1. Ba2SnBiSb in Pmmn: r2SCAN+rVV10 mean Bader atomic volume of barium 30.2 Å^3, mean Bader atomic volume of tin 37.6 Å^3, mean Bader atomic volume of bismuth 41.5 Å^3, mean Bader atomic volume of antimony 44.1 Å^3
2. RhMoP in Pnma: r2SCAN meta-GGA mean Bader atomic volume of molybdenum 13.5 Å^3, mean Bader atomic volume of rhodium 14.3 Å^3, mean Bader atomic volume of phosphorus 12.8 Å^3
3. Sr2Au3P in Fmmm: r2SCAN meta-GGA mean Bader atomic volume of strontium 18.5 Å^3, mean Bader atomic volume of gold 28.2 Å^3, mean Bader atomic volume of phosphorus 24.7 Å^3
4. IrTa4C2 in Cmcm: r2SCAN meta-GGA mean Bader atomic volume of tantalum 12.9 Å^3, mean Bader atomic volume of iridium 22.3 Å^3, mean Bader atomic volume of carbon 11.7 Å^3
5. Sr10N5Br4Cl in R-3m: r2SCAN meta-GGA mean Bader atomic volume of strontium 19.2 Å^3, mean Bader atomic volume of nitrogen 23.1 Å^3, mean Bader atomic volume of bromine 36.4 Å^3, mean Bader atomic volume of chlorine 32.0 Å^3
6. ScTeSe in Cmcm: r2SCAN+rVV10 mean Bader atomic volume of scandium 11.3 Å^3, mean Bader atomic volume of tellurium 35.9 Å^3, mean Bader atomic volume of selenium 32.2 Å^3
7. YbTl2P4O12 in I-4: r2SCAN meta-GGA mean Bader atomic volume of thallium 27.4 Å^3, mean Bader atomic volume of ytterbium 14.8 Å^3, mean Bader atomic volume of phosphorus 3.0 Å^3, mean Bader atomic volume of oxygen 15.7 Å^3
8. Sc2MgPd3 in P-3m1: r2SCAN meta-GGA mean Bader atomic volume of scandium 10.6 Å^3, mean Bader atomic volume of magnesium 5.8 Å^3, mean Bader atomic volume of palladium 25.4 Å^3
9. Bi4U3 in I-43d: r2SCAN+rVV10 mean Bader atomic volume of uranium 24.5 Å^3, mean Bader atomic volume of bismuth 34.7 Å^3
10. Ir6HfSc5 in Immm: r2SCAN meta-GGA mean Bader atomic volume of scandium 9.5 Å^3, mean Bader atomic volume of hafnium 12.0 Å^3, mean Bader atomic volume of iridium 23.6 Å^3
11. ordered In0.5Ga4.5Sn in P4/mmm: r2SCAN meta-GGA mean Bader atomic volume of indium 20.5 Å^3, mean Bader atomic volume of gallium 19.4 Å^3, mean Bader atomic volume of tin 25.8 Å^3
12. Hf2Se3 in Cc: r2SCAN meta-GGA mean Bader atomic volume of hafnium 13.9 Å^3, mean Bader atomic volume of selenium 28.4 Å^3